Computed values

TaNb2Cd2 (I4/mmm, No. 139) by MS-PBEl (remark: doubtful: it includes the strain energy of another functional's geometry) -> energy of mixing from Ta3Cd2 and Nb3Cd2 in the I4/mmm structure -6.015 meV/atom